First-principles data

low-density non-crystalline InGaZnO₄ (mass density 5.53 g/cm³), O atom (bonded to 4 In at 2.05 to 2.27 Å), quenched, defect-free, sample ID 5
functional: HSE06 on r²SCAN geometries
remark: such values missed their lab check; a learned potential made the glass
electric quadrupole coupling constant C_Q of the O-17 nucleus: 1.75 MHz

polar o-phase Hf₀.₅Zr₀.₅O₂ (Pca2_1) doped with Sc on 6.25% of cation sites, with 1.56% of the O sites vacant for charge compensation and a further 3.12% vacant uncompensated, zero pressure, single Hf₁₅Zr₁₅Sc₂O₆₁ SQS realization, uniform (no nucleation or domain walls) switching via Pbcm with through-plane O displacement past the cations
functional: DFT-PBEsol
remark: not checked against measurements
polarization reversal barrier: 144.9 meV per formula unit
energy offset of the reversed-polarization state from the starting state, without dopant migration: 14.9 meV per formula unit
½ΔP on switching, c-axis component: 66.1 μC/cm2

diamond cubic Si (Fd3̄m, cubic), As_Si–Pt_Si center, charge -1, spin 1, about C3v symmetry, nucleus: Pt with 3 Si at 2.31 Å and 1 As at 2.42 Å, part of the defect and with the most spin
functional: DD-PBE0 on HSE06 geometries
remark: transition-metal guests' couplings missed their lab check; the ground state is unsure; sensitive to the k-mesh; the orbital term is left out, and may be large
axial component (A∥ − A_iso)/2 of the ¹⁹⁵Pt hyperfine tensor: -126 MHz

amorphous SiO2 with 4.1 OH per nm², reaction [C5H8O2]H* + RuO4 → [C5H8O2]ORuO2(OH)* at a full inhibitor layer of pivalic acid (bound by tBuCOOH + OH* → C5H9O2* + H2O; 2.8 per nm²), 1.45 nm² cell
functional: HSE06-D3(BJ)//r²SCAN+rVV10
remark: not checked against measurements; one patch of a glass that a learned potential made; the slab has a lower form
saddle-point energy relative to the isolated reactants: 0.89 eV
reaction barrier from the adsorbed state: 1.48 eV
reaction energy before product desorption, relative to the separated reactants: -1.91 eV